Calculated properties

[r2SCAN+rVV10] Na2AgSb [Cmcm]: magnetic moment per atom = 0.00 μ_B/atom
[DD-r2SCANH with spin-orbit coupling] GaHg2Te3I [Cm, #8]: calculated bandgap energy = 1.55 eV
[DFT-r2SCAN] RuMoGe [F-43m, #216]: average volume per atom = 16.7 A^3/atom
[r2SCAN+U] WCaRa2O6 [Fm-3m, #225]: average volume per atom = 15.4 A^3/atom
[DFT-HSE06] SnSe [P21/m]: formation energy per atom = -0.42 eV atom⁻¹; vs lab value: SnSe (Pnma): formation enthalpy = -21.5 kcal/mol (298 K)
[anisotropic Eliashberg theory in r2SCAN] ZnNb2Ti2 [I4/mmm, #139], spin-orbit: if heavy: anisotropic Eliashberg Tc (r2SCAN, with any spin-orbit correction) = 6.8 K
[r2SCAN+rVV10] Rh3Ti3Si2P [P-6, #174] (remark: the magnetic order is undecided): magnetic moment per atom = 0.06 μ_B/atom
[DFT-r2SCAN] AuGe [Cmmm], no spin: formation energy per atom = 0.16 eV atom⁻¹
[DD-r2SCANH with spin-orbit coupling] WMgCaBaN4 [P-1, #2]: energy by which the lowest direct gap exceeds the band gap with the DD-r2SCANH functional = 0.00 eV
[rev-vdW-DF2] Mo6ZrO20 [P-1, #2]: formation energy per atom = -2.20 eV atom⁻¹
[r2SCAN, from the Fermi surface] CsHo2Te3 [R3m]: mean intraband plasma frequency = 2.74 eV
[DFT-r2SCAN] AlSiO2N [Cc, #9]: magnetic moment per atom = 0.00 μ_B/atom
[rev-vdW-DF2] CsBiC2O6 [C2/c, #15]: magnetic moment per atom = 0.00 μ_B/atom
[DFT-PBEsol] Pd8SiS [P-4, #81], wavelength: 633, thickness: 10: yellowness (b*) = 5, C* value in CIELAB colour space = 6, solar absorptance of a flat surface = 39 %, visible light transmission (VLT) at 10 nm film thickness = 28 %, hyperbolic bandwidth = 0.00 eV, difference in reflectivity between polarization directions at a wavelength of 633 nm = 1 points
[r2SCAN+rVV10] Al2KGeAs [P6_3mc, #186], (10-10)-oriented surface: surface formation energy = 0.63 J m⁻²
[DFT-HSE06] Rh2Co4O9 [P-3c1, #165]: calculated bandgap energy = 2.70 eV
[rev-vdW-DF2] Y3C6Te4 [P-3m1, #164]: magnetic moment per atom = 0.00 μ_B/atom
[DFT-r2SCAN] Mg2Na2N [R-3m, #166], (0001)-oriented surface: work function Φ = 3.16 eV
[r2SCAN, harmonic] Ta3B2 [P4/mbm, #127]: r2SCAN frequency of the lowest optical mode at Γ (negative values denote imaginary frequencies) = 144 cm⁻¹, r2SCAN maximum zone-center phonon frequency without the nonanalytic correction = 611 cm⁻¹, r2SCAN minimum phonon frequency ω_min over cell-doubling modes (< 0 if imaginary) = 89 cm⁻¹, r2SCAN imaginary soft-mode frequency (most negative value, 0 if none) = 0 cm⁻¹, highest r2SCAN phonon frequency = 611 cm⁻¹, average phonon frequency ⟨ω⟩ calculated with r2SCAN = 317 cm⁻¹
[r2SCAN+rVV10] In3AsS3 [Cm, #8]: magnetic moment per atom = 0.00 μ_B/atom
[the bands' velocities (r2SCAN, with PBEsol's spin-orbit correction)] Ti4CsGe2Si2Te4 [C222, #21]: unscreened plasma frequency (r2SCAN, spin-orbit corrected where applicable) = 2.63 eV
[DFT-HSE06] CdCu2P8 [P-1, #2]: calculated minimum direct energy gap = 1.34 eV
[DFT-r2SCAN] Be13Pd2LiB2 [P-6m2, #187], (0001)-oriented surface: surface formation energy = 1.83 J m⁻²
[r2SCAN+U] Y4Ni3HfO14 [R-3m]: mass per unit volume = 6.26 g/cm^3, decomposition energy (negative if stable) = 65 meV atom⁻¹